r²SCAN run on MgTiCu2 in Fm-3m finished: C44 = 85.72 GPa, Poisson's ratio (Hill) = 0.279, polycrystalline longitudinal elastic wave velocity vl = 5.783 km/s, vt (polycrystal) = 3.201 km/s, θD from elastic constants = 436.6 K